W2Ti3Hf2N7 in R3m by BEEF-vdW => electronic density of states near the Fermi level (within about 0.4 eV) 0.454 states/eV per atom
HfTi3Se8 in C2/m by SCAN => electronic density of states near the Fermi level (within about 0.4 eV) 0.201 states/eV per atom
FeLuSi in Pnma by DFT (LDA) => electronic density of states near the Fermi level (within about 0.4 eV) 0.985 states/eV per atom
CoFe$_{2}$Mn$_{3}$ in P2/m by DFT-PBEsol => electronic density of states near the Fermi level (within about 0.4 eV) 1.276 states/eV per atom, largest atomic spin magnetic moment 1.190 Bohr magnetons
Pd$_{2}$Si$_{2}$U in I4/mmm, +3.6% biaxial strain parallel to (001) by MS1 (remark: doubtful: the cells may be in different spin or electronic states, so their differences needn't come from the stated change) => electronic density of states near the Fermi level (within about 0.4 eV) 0.800 states/eV per atom, largest atomic spin magnetic moment 2.175 Bohr magnetons, elastic strain energy -2.032 meV/atom, mean biaxial stress (tension positive) 0.446 GPa; vs measured: unstrained Pd2Si2U (ThCr2Si2 type, I4/mmm): ordered moment 1.9 μB (for U, 8 K, elastic neutron scattering)
BaIn2 in Imma by HISS => electronic density of states near the Fermi level (within about 0.4 eV) 0.190 states/eV per atom
CrN$_{4}$TiW$_{2}$ in P3m1, -3.6% biaxial strain in (0001), no Poisson relaxation by optPBE-vdW => electronic density of states near the Fermi level (within about 0.4 eV) 0.476 states/eV per atom
FeHfPd$_{6}$ in P4/mmm by DFT-PBEsol (remark: not the ground state; doubtful: the average over energy may be far from the value at the Fermi level itself, and can even change the other way) => electronic density of states near the Fermi level (within about 0.4 eV) 0.666 states/eV per atom
Co$_{2}$GeMoSi$_{2}$Ti$_{3}$ in Pm by DFT-r2SCAN => electronic density of states near the Fermi level (within about 0.4 eV) 0.535 states/eV per atom
Ag$_{4}$Bi$_{3}$Mg$_{4}$Sb in I4mm by DFT-r2SCAN => electronic density of states near the Fermi level (within about 0.4 eV) 0.169 states/eV per atom, isotropic shear modulus μ (Hill approximation) 13.97 GPa, Young's modulus (Voigt–Reuss–Hill average) 38.65 GPa, elastic stiffness c11 62.43 GPa, elastic stiffness c12 50.24 GPa, elastic stiffness c13 49.51 GPa
S$_{8}$Ta$_{2}$VW in Imm2, under 0.5 GPa by r²SCAN+D3(BJ) => electronic density of states near the Fermi level (within about 0.4 eV) 0.515 states/eV per atom
Pd$_{5}$Pt$_{3}$V$_{4}$ in C2 by OFR2 => electronic density of states near the Fermi level (within about 0.4 eV) 0.792 states/eV per atom
C$_{4}$HfNZr$_{7}$ in R3m by DFT-r2SCAN => electronic density of states near the Fermi level (within about 0.4 eV) 0.354 states/eV per atom, isotropic shear modulus μ (Hill approximation) 102.2 GPa, Young's modulus (Voigt–Reuss–Hill average) 254.1 GPa, elastic stiffness c11 340.4 GPa, elastic stiffness c12 91.98 GPa, elastic stiffness c13 80.90 GPa
Ge$_{4}$Zr$_{3}$ in Cmcm by AM05 => electronic density of states near the Fermi level (within about 0.4 eV) 0.420 states/eV per atom
C$_{3}$N$_{3}$Ta$_{4}$V$_{2}$ in P3m1 by DFT (LDA) => electronic density of states near the Fermi level (within about 0.4 eV) 0.564 states/eV per atom
Ge$_{4}$Ni$_{3}$PtRh$_{4}$ in P-43m, under 12 GPa by r²SCAN+SOC => electronic density of states near the Fermi level (within about 0.4 eV) 0.406 states/eV per atom
MnSrZn$_{3}$ in Pm-3m by DFT-HSE06 (remark: not the ground state) => electronic density of states near the Fermi level (within about 0.4 eV) 0.598 states/eV per atom, largest atomic spin magnetic moment 4.129 Bohr magnetons
InNi$_{9}$Sn$_{2}$ in P4/mmm by DFT (LDA) => electronic density of states near the Fermi level (within about 0.4 eV) 1.058 states/eV per atom
Ba$_{7}$N$_{2}$Sb$_{3}$ in I4/mmm, under 1.5 GPa by DFT-PBEsol => electronic density of states near the Fermi level (within about 0.4 eV) 0.507 states/eV per atom
Cd6SnS3Se4 in Cm by TM => electronic density of states near the Fermi level (within about 0.4 eV) 0.063 states/eV per atom
ordered TiSi$_{1.25}$Ge$_{0.75}$ in Cm by DFT-HSE06 => electronic density of states near the Fermi level (within about 0.4 eV) 0.217 states/eV per atom
Co$_{2}$Hf$_{3}$Ni$_{2}$Si$_{5}$ in Pmm2, under 4 GPa by vdW-DF3-opt1 => electronic density of states near the Fermi level (within about 0.4 eV) 0.581 states/eV per atom
Pr2Hf2O5S2 in I4/mmm, on the lattice of Pr2Ti2O5S2 by DFT-PBEsol => electronic density of states near the Fermi level (within about 0.4 eV) 1.052 states/eV per atom, spin polarization around the Fermi energy 98.55 %, largest atomic spin magnetic moment 1.859 Bohr magnetons
Ni$_{7}$PtSn$_{8}$ in P-3m1, -0.75% [1-100] uniaxial strain by SOGGA => electronic density of states near the Fermi level (within about 0.4 eV) 0.467 states/eV per atom